- BeCdTe2 (I-42d, tetragonal), interstitial Cd (Cd_{i}): r2SCAN+rVV10 with HSE06 band edges full width at half maximum of the emission band at 300 K for hole capture at charge 0 0.26 eV
- Ba5Pt2O9 (P321), neutral Ba vacancy, site 2d at 1/3 2/3 0.25, Ba-rich: DFT-r2SCAN formation energy 5.93 eV
- ordered Mg0.5Hg0.5SnAs2 (I-4, tetragonal), La at the Hg position (La_{Hg}): r2SCAN+rVV10 with HSE06 band edges (remark: further charges may be stable) transition level ε(+/0) measured from the VBM 0.45 eV, transition level ε(+/0) measured down from the CBM 0.00 eV
- InTe (R3m), As on Te's site, site 3a at 0 0 0.49: DD-RSH-CAM transition level ε(0/−) measured from the VBM 0.03 eV, transition level ε(0/−) measured down from the CBM 1.22 eV